Calculated properties

Compound & Space group & Theory & Result \\
\hline
Cs2NiBr5 & No. 107 & r²SCAN+U+rVV10 & electron effective mass in the ab plane 1.7 mₑ; electron effective mass along the c axis 30 mₑ \\
Ba3SrS4 & Cmmm & r²SCAN+rVV10 & electron effective mass along b 0.44 mₑ; electron effective mass along the c axis 0.48 mₑ; electron effective mass me* along the a direction 0.48 mₑ \\
MoOF & No. 12 & r²SCAN+U+rVV10 & electron effective mass along b 1.3 mₑ; me* at 17° from the (100) plane normal 7.2 mₑ; electron effective mass at 17° from the c axis 18 mₑ \\
CsLiCeSe3 & P21/m & r²SCAN+rVV10 & electron effective mass along b 30 mₑ \\
NpIBrF & No. 160 & r²SCAN+rVV10 & electron effective mass in the ab plane 35 mₑ \\
CsBSe3 & No. 9 & r²SCAN+rVV10 & electron effective mass at 7° from the c axis 1.1 mₑ; me* at 7° from the (100) plane normal 2.5 mₑ; electron effective mass along b 3.1 mₑ \\
SrGa4Se7 & No. 31 & r²SCAN+rVV10 & electron effective mass me* along the a direction 0.19 mₑ; electron effective mass along the c axis 0.93 mₑ; electron effective mass along b 2.0 mₑ \\
Tl2CeScTe4 & No. 10 & r²SCAN+rVV10 & electron effective mass me* along the a direction 0.58 mₑ; electron effective mass along b 0.80 mₑ; effective electron mass along c* 38 mₑ \\
B8O & No. 11 & r2SCAN meta-GGA & electron effective mass along b 0.89 mₑ; effective electron mass at 2° to the a direction 1.3 mₑ; electron effective mass me* at 2° from the (001) normal 34 mₑ \\
Li2PbThSe4 & No. 10 & r²SCAN+rVV10 & effective mass of electrons in the [101] direction 0.60 mₑ; electron effective mass along b 0.65 mₑ; effective electron mass at 3° to the [10−1] direction 7.1 mₑ \\
Na2Ca2OsO6 & No. 12 & r2SCAN meta-GGA & electron effective mass along b 30 mₑ; me* at 5° from the (100) plane normal 34 mₑ \\
NaTlSnF6 & No. 149 & r2SCAN meta-GGA & electron effective mass in the ab plane 0.78 mₑ; electron effective mass along the c axis 0.66 mₑ \\
C15H20N2O & No. 9 & r²SCAN+rVV10 & effective electron mass at 10° to the [101] direction 2.3 mₑ; electron effective mass along b 14 mₑ; effective electron mass at 8° to the [10−1] direction 21 mₑ \\
Tl3PrY2Te6 & No. 12 & r²SCAN+rVV10 & electron effective mass me* along the a direction 0.42 mₑ; electron effective mass along b 0.46 mₑ; effective electron mass along c* 4.2 mₑ \\
SnGeS3 & P21/c & r²SCAN+rVV10 & electron effective mass at 6° from the c axis 0.59 mₑ; electron effective mass along b 1.4 mₑ; me* at 6° from the (100) plane normal 1.8 mₑ \\
Rb3OI & P63/mmc & r²SCAN+rVV10 & electron effective mass in the ab plane 0.35 mₑ; electron effective mass along the c axis 0.33 mₑ \\